Simulation summary

We ran r2SCAN+rVV10//rev-vdW-DF2 on the reaction Ru(tmm)(CO)3* → Ru(CH2C(CH)CH2)(CO)3* + H* on Ru(0001) precovered with 3.8 NH per nm² (1.59 nm² cell, tmm: trimethylenemethane) (remark: the same calculation in rev-vdW-DF2 missed its lab check on clean surfaces' barriers) and found that its transition-state energy relative to the gas-phase reactant is -3.00 eV and its E_TS(covered) − E_TS(clean), both relative to the gas phase is 0.61 eV.
We ran binary-encounter-Bethe (BEB) theory on Hartree-Fock orbitals with an ωB97M-V threshold on gaseous 2-C4F6 (name: hexafluoro-2-butyne) (remark: not checked against measurements) and found that its electron collisional ionisation rate coefficient in a Maxwellian plasma with kT_e = 2 eV is 4.7e-17 m³/s, its electron collisional ionisation rate coefficient in a Maxwellian plasma with kT_e = 3 eV is 5.7e-16 m³/s, its electron collisional ionisation rate coefficient in a Maxwellian plasma with kT_e = 5 eV is 5.4e-15 m³/s and its electron collisional ionisation rate coefficient in a Maxwellian plasma with kT_e = 10 eV is 4.2e-14 m³/s.
When Hf-doped Rh(110) (one substitutional dopant, site 4.0 Å below the surface) is calculated with r2SCAN+rVV10 on rescaled rev-vdW-DF2 geometries (remark: the same calculation in rev-vdW-DF2 missed its lab check on pure metals), the ΔE_sub (Hf from Hf(s), Rh to Rh(s)) is -2.82 eV and the segregation energy ΔE_seg referenced to a like site 5.2 Å beneath the surface (negative values favour this site) is -0.15 eV.
When an O atom (bonded to 2 In and 1 Ga at 1.80 to 2.24 Å) in amorphous In-Ga-Zn-O (In:Ga:Zn = 4:2:3) (quenched structure 3, no defects) is calculated with DFT-r2SCAN (remark: such values missed their lab check; a learned potential made the glass), the C_Q(¹⁷O) is 4.92 MHz and the η_Q is 0.41.
We ran r2SCAN on HSE06 geometries on a fluorine interstitial (F_i) in monoclinic IGZO (space group P2/m, No. 10) (Ga and Zn ordered in rows, charge +2, spin 3/2, about Cs symmetry, nucleus: O with 2 Ga at 1.84 to 2.09 Å and 1 Zn at 2.24 Å, 5.75 Å from the atom with the most spin, mean of 2 alike) (remark: in a test radical the isotropic part was over 25% off the all-electron value) and found that its a_iso(¹⁷O) is -24.7 MHz and its ¹⁷O dipolar hyperfine coupling T (A∥ = a_iso + 2T) is -26.2 MHz.
When a surface N atom (bonded to 2 Si, and to Zn of the adsorbate; 1.4 Å below the adsorbate-free surface's top heavy atom) beside the adsorbed product of the step N-H* + ZnEt2 → N-ZnEt* + C2H6 on β-Si3N4 (0001) with surface densities of 6.0 nm⁻² for NH2 and 6.0 nm⁻² for NH (at a coverage of 0.67/nm²) is calculated with r2SCAN on r2SCAN+rVV10 geometries (remark: the product may have lower forms), the net Bader charge of the nitrogen atom in the ground state is -2.14 e and the QTAIM charge of N in the presence of the core hole, including the hole's charge is -1.63 e.
When B trapped at a vacancy of Ti in TiSi (space group Pnma) (B next to 3 Si and 6 Ti, host Si displaced off the lattice sites, including the vacancy's formation, B taken from α-rhombohedral B, removed Ti referred to the pure element) is calculated with RPBE on rescaled r2SCAN geometries (remark: not checked against measurements), the solution energy without ZPE correction is 3.31 eV.
When the gas-phase dissociative ionization e⁻ + AlMe2(SiCl3) → AlMe(SiCl3)⁺ + CH3 + 2 e⁻ is calculated with CCSD(T)//ωB97X-D3(BJ) (remark: not checked against measurements), the thermodynamic threshold energy at 0 K is 10.14 eV.
When S replacing Al at the coincidence heterointerface of RuAl(110) and the N-terminated (111) face of TiN (1 solute per 1.64 nm², 13:21 surface unit cell match, twist angle 11.3°, TiN strain 1.7% and -1.2%) is calculated with DFT-r2SCAN (remark: not checked against measurements; an idealized interface, with no sites tried inside the TiN), the minimum segregation energy over all sites, relative to a substitutional site in bulk RuAl (negative if bound) is -0.25 eV.
When ZrO2 with the monoclinic P21/c structure and 12.5% cationic substitution by Ti (in-plane lattice fixed to the polar phase's (001) plane at -2% biaxial strain, most stable orientation of this phase, one Zr28Ti4O64 special quasirandom structure) is calculated with HSE06 on r2SCAN+rVV10 geometries (remark: not checked against measurements), the computed bandgap energy (counting any defect levels) is 4.72 eV.
When V_O + N near the interface of a-Al2O3 on a-InGaZnO4 (5.1 Å into the a-Al2O3 from interface 1) is calculated with DFT-r2SCAN (remark: one site in one model; a nearby site is lower; a lower state of another sort isn't counted; a lower structure may be missing; not checked against measurements), the passivation reaction energy referenced to N2 molecules, with the Fermi level at mid-gap of amorphous InGaZnO4 (negative = exothermic) is 2.14 eV and the reaction energy of passivation by NH3 with release of 3/2 H2, Fermi level at midgap of amorphous InGaZnO4 (negative = exothermic) is 3.13 eV.
We ran DFT (LDA) on lanthanum-doped wurtzite Al0.67Sc0.33N (16.7% of cation sites) ((0001) film, 0% biaxial strain, Al24Sc16La8N48 SQS cell, homogeneous polarization switching via the h-BN-like structure) (remark: not checked against measurements) and found that its ferroelectric switching barrier is 215.9 meV per formula unit, its relative energy of the reversed state (initial state = 0, dopants not redistributed) is 2.7 meV per formula unit and its c-axis spontaneous polarization, half the polarization change on switching is 94.5 μC/cm2.
We ran DFT-r2SCAN on a pair made of a zinc dopant on an aluminum site and a vacancy on the aluminum sublattice (Zn_Al–V_Al) in alpha-alumina (space group R-3c, No. 167) (at the energy minimum of the migration path) (remark: the pair may not be bound; a rival form or path lies close; an unsure charge correction; not checked against measurements) and found that its V_rel (q = -4, E_F = VBM) is 13.1 Å^3 and its relaxation volume in charge state -4 with the Fermi level at the conduction band minimum is -18.7 Å^3.
We ran r2SCAN+rVV10//rev-vdW-DF2 on the reaction cyclo[CH(SiI2)CHCHCHCH]* → cyclo[CH(SiI)CHCHCHCH]* + I* on Ni-terminated δ-Ni2Si(100) (axes b < a < c) (remark: the same calculation in rev-vdW-DF2 missed its lab check) and found that its intrinsic activation energy of the surface step, from the adsorbed reactant is 0.06 eV.
When the reaction [C5H7O2]* + Mo(MeCp)(CO)2(NO) → [C5H7O2]Mo(MeCp)(CO)(NO)* + CO (Mo(MeCp)(CO)2(NO) = dicarbonyl(methylcyclopentadienyl)(nitrosyl)molybdenum) at a full inhibitor layer of acetylacetone (enol) (bound by Hacac → C5H7O2* + ½ H2; 3.3 per nm²) on bare Mo(110) (1.54 nm² cell) is calculated with optB88-vdW//r2SCAN+rVV10 (remark: not checked against measurements; an unconfirmed saddle), the TS energy relative to separated reactants is 1.85 eV and the activation barrier from the adsorbed state is 2.63 eV.
When the AlCl3 adsorption complex on O-terminated TiN(111), with the O overlayer continuing the N sublattice at 1 ML and one third of its atoms bonded to H (molecular adsorption, coverage 1.08 nm⁻²) is calculated with vdW-DF2 (remark: not checked against measurements; an idealized termination; counts from the monomer, though the vapour can be largely dimers), the electronic adsorption energy ΔE_ads, exothermic negative is -2.06 eV.